According to RPBE//r2SCAN+rVV10, the reaction H* + H* → H2(g) (recombinative desorption) at facing atoms of two dimer rows (Si-H and Ge-H) on otherwise adsorbate-free Si(001)-(2×1) (2.36 nm² cell) (remark: r2SCAN+rVV10 missed its lab check on barriers; a bare dimer is flat rather than buckled in some state; a spin crossing wasn't calculated; a state with two lone dangling bonds may have a lower, spin-polarized form; its electronic state is in doubt) has an activation energy of the reverse reaction starting from the adsorbed products of 0.41 eV.
At the HISS level, a •C≡Si_3 centre near the polar-face 4H-SiC/SiO₂ interface (0.8 Å into the 4H-SiC from interface 2, the C face, (000-1), of 4H-SiC against SiO2, total charge +1, reaction: C-H → bare C + H in a nearby bond) (remark: one path at one site in one model; the bonds that change differ from those named; the same calculation in HSE06 missed its lab check) shows a reverse barrier of 1.22 eV.
At the rev-vdW-DF2//r2SCAN+rVV10 level, the etch step *HfF4 + *O + HF(g) + HF(g) → *HfF4-F + *O-H + HF(g) (HF splitting its H-F bond over HfF4 and O, with a second HF as the proton's relay) on amorphous-phase HfO₂, θ(F) = 6.7 nm⁻² (at a site where one Hf atom starts bonded to O at 1.96, O at 2.03, O at 2.03, F at 2.16, F at 2.18, F at 2.25, F at 2.43 Å, 1.19 nm² cell) (remark: not checked against measurements; a barrierless path may exist; a higher saddle may lie on the way; one patch of a glass that a learned potential made; one site of one small amorphous model; other bonds change too; the product isn't quite the equation's; the saddle covers only a later part of the step; the saddle covers only part of the step; the saddle may be that of another motion; the surface is metastable, as it has a lower form) shows an E_a,rev (from the adsorbed products) of 0.04 eV.
At the RPBE level, oxygen vacancy near the a-Al₂O₃/a-InGa₃Zn₂O₈ interface (0.7 Å into the amorphous Al2O3 from interface 1, total charge 0, reaction: the O vacancy + H2 → 2 H on its cations) (remark: one path at one site in one model; not checked against measurements) shows a reverse barrier of 1.93 eV.
At the rev-vdW-DF2//r2SCAN+rVV10 level, the reaction O-H* + HfCp(NMe2)3 → O-Hf(NMe2)3* + CpH (first ligand exchange) on α-cristobalite SiO₂(101) terminated by 4.9 non-geminal single silanol groups per nm² (1.63 nm² cell) (remark: r2SCAN+rVV10 missed its lab check on barriers; a higher saddle may lie on the way; other bonds change too) shows an activation energy of the reverse reaction starting from the adsorbed products of 1.29 eV.
According to LC-ωPBE, a Si dangling bond (backed by three Si, a centre of the Pb family) near the interface of SiO₂ on a Si(110) substrate (0.7 Å into the Si from interface 2, total charge 0, reaction: Si• + HF → Si-F + H) (remark: one path at one site in one model; the released atom ends up bonded, not free; an end point may not be fully relaxed; more than one step, with one saddle converged; not checked against measurements) has a reverse barrier of 1.14 eV.
At the r2SCAN level, oxygen vacancy near the a-SiO₂/a-InGaZnO₄ interface (model 2) (0.4 Å into the amorphous SiO2 from interface 1, total charge +1, reaction: H in the O vacancy → the vacancy + H on a nearby anion) (remark: one path at one site in one model; may include a change elsewhere in the stack; the products have a lower arrangement; not checked against measurements) shows a reverse barrier of 0.91 eV and an energy change of the reaction (products minus reactants) of 2.28 eV.
According to r2SCAN+rVV10, the etch step *TiF2 + HCl(g) → *TiF2-Cl + H (on 1 F) (HCl splitting its H-Cl bond) on fluorinated anatase TiO2(101), with 5.2 terminal F and 5.2 bridging F per nm² (1.16 nm² cell) (remark: not checked against measurements; other bonds change too; the product isn't quite the equation's) has a reverse barrier of 0.77 eV.